Within DD-r2SCANH, Ga_In^0 (8-fold site) in ordered In2.5Ga0.5F4 in I-4 (28 atoms per supercell) is found to have a calculated largest eigenvalue gap in the neighborhood of the Fermi level of 3.853 eV and a calculated energy of the lowest unoccupied state relative to the highest occupied state of 3.853 eV. Cu3Pt2 in P4_2/m was studied in MEAM (force field), where its atomic volume equals 13 A^3/atom. Within DFT-HSE06, Ga_Sb in HgSbAs in P3m1 (substituted fraction x = 1/9) (remark: doubtful) is found to have a N(E) within ~0.4 eV of E_F of 0.208 states/eV per atom. Within OFR2, GaRhSb in F-43m is found to have a N(E) within ~0.4 eV of E_F of 0.405 states/eV per atom. Within DFT-r2SCAN, Y_i^0 in In8AuY2 in P4/mmm (33-atom supercell, referenced to the pure elements) (remark: doubtful) is found to have a formation energy E_f of 0.0 eV. Within DFT-PBEsol, Au_Rh (site 2 of 3) in Rh3RuCa2Si4 in P-4m2 (substituted fraction x = 1/12) is found to have a N(E) within ~0.4 eV of E_F of 0.404 states/eV per atom. Within r2SCAN+D3(BJ)+SOC, Ta substituting for Ti (11-fold site) in Ti2As in P31m (1 in 18) (remark: doubtful: it includes the strain energy of another functional's geometry) is found to have a ΔE_sub of 0.9 eV. AgLa2Sr in P4mm was studied in DFT-PBEsol (remark: doubtful), where its Fermi velocity averaged over the Fermi surface equals 2.369 10⁵ m/s. Within DFT-HSE06, CaPb2SnTe4 in P2/m is found to have a formation energy of -0.7 eV per atom. InZn2Mg3 in P4/mmm was studied in DFT-r2SCAN, where its a-axis length equals 3.253 Å, its c-axis length equals 10.88 Å, its density equals 4.593 g/cm3, its mean distance to the closest neighbouring atom equals 2.878 Å and its minimum distance between any two atoms equals 2.811 Å. Within DFT-PBEsol, the (001) surface of Ag4Cu in P4/nmm (19.1 Å film) is found to have an E_surf of 1.1 J m⁻². A neutral Mo vacancy in ZrMo2N3 in P63/mcm (36-atom cell, from the pure elements) was studied in SCAN+rVV10 (remark: doubtful: it includes the strain energy of another functional's geometry), where its formation energy E_f equals 0.9 eV. The (110) surface of NpSe in Fm-3m (6.0 Å thick film) was studied in DFT-HSE06, where its N(E) within ~0.2 eV of E_F equals 0.533 states/eV per atom, its DOS spin polarization near E_F equals 53.85 % and its largest local spin magnetic moment μ_spin equals 3.767 μB. The (11-20) surface of InZnAsSe in R3m (12.5 Å thick film) was studied in PET-MAD-S 1.6+D3(BJ) (machine-learned potential), where its E_surf equals 0.6 J m⁻². Within DFT-HSE06, WTi4Ge3 in I4/mcm (remark: doubtful: it includes the strain energy of another functional's geometry) is found to have a formation energy of -0.6 eV per atom. Within DFT-PBEsol, the (010) surface of Pt2BaAsSb in P2_1/m (4.6 Å thick film) (remark: doubtful) is found to have a N(E) within ~0.2 eV of E_F of 0.579 states/eV per atom. Within DFT-r2SCAN, the (11-20) surface of AuBa2O2I in R-3m (4.3 Å thick film) is found to have a calculated direct band gap of 2.715 eV. Within WC, Ag_Mg in ordered Mg0.5Cd0.5Te in Pmc2_1 (substituted fraction x = 1/8) is found to have a calculated largest eigenvalue gap in the neighborhood of the Fermi level of 1.329 eV and a calculated energy of the lowest unoccupied state relative to the highest occupied state of 0.000 eV. Ir_Au in Au2Nb3 in I4/mmm (x_Ir = 25%) was studied in DFT-r2SCAN, where its N(E) within ~0.4 eV of E_F equals 0.702 states/eV per atom. Within PET-OMAD-S (machine-learned potential), Mg3SbAs5 in Cc is found to have an incompressibility of 53 GPa. Within DFT-r2SCAN, Sn_In (next to 2 As and 2 P) in In5P2As2Sb in Cm (substituted fraction x = 1/15) is found to have a ΔE_sub of 1.3 eV. Within DFT-HSE06, Cd_Ga in Ga3In2NiY3 in P31m (substituted fraction x = 1/9) is found to have a N(E) within ~0.4 eV of E_F of 0.280 states/eV per atom. The (101) surface of InRu4Sc5 in P4/mmm (6.3 Å thick film) was studied in DFT-r2SCAN (remark: doubtful), where its N(E) within ~0.2 eV of E_F equals 0.679 states/eV per atom. Within DFT-r2SCAN, Hf_Ni in beta-AlNi (substituted fraction x = 1/16) is found to have a N(E) within ~0.4 eV of E_F of 0.520 states/eV per atom.